{"formula": "ScAl3(111) with an Ag3Sn(100) overlayer", "xc": "r2SCAN+rVV10", "work of separation [J/m²]": 2.04, "shortest nearest-neighbor distance across the interface [Å]": 2.73, "ΔΦ (Ag3Sn relative to ScAl3) [eV]": 0.13}
{"formula": "ScAl3(111)/Ge2ON2(100) interface", "xc": "r2SCAN+rVV10 with HSE06 band edges", "remark": "this method failed a lab check: a barrier's change between two metals on one substrate", "n-type barrier height [eV]": 1.21, "p-type barrier height [eV]": 3.25}
{"formula": "crystalline Ti3Al on amorphous Al2O3 with 4.5 O/nm² between them", "xc": "DFT-r2SCAN", "remark": "a learned potential made the glass; this method failed its lab check", "effective gate work function φm,eff [eV]": 3.734}
{"formula": "crystalline ScZrC2–amorphous ZrO2 interface, with 7 O/nm² at the interface", "xc": "DFT-r2SCAN", "remark": "a learned potential made the glass", "vacuum work function of the separated metal slab [eV]": 5.690}
{"formula": "Ti5Si3(10-11)/Si(001) interface with Pt substituted for Ti", "case": "1.69×10¹⁴ atoms/cm²", "xc": "DFT-HSE06", "remark": "another sort of site lies lower; a nearly equal site gives another shift; the contact is strongly strained; an idealized interface; the same calculation in r2SCAN failed its lab check", "energy of segregation to the interface from within Ti5Si3 [eV]": -0.19}
{"formula": "Fd-3m YPt2(111) on P63/mmc InSe(0001)", "xc": "r2SCAN+rVV10", "remark": "this method failed a lab check: work of separation", "work of separation [J/m²]": 1.48}
{"formula": "Au(001)–ZnAl2O4(001) (spinel type) interface", "xc": "r2SCAN+rVV10 with HSE06 band edges", "n-type barrier height [eV]": 2.66}
{"formula": "Ni(001)–NaCl(001) (rock salt type) interface", "xc": "r2SCAN+rVV10", "film–substrate separation [Å]": 2.57}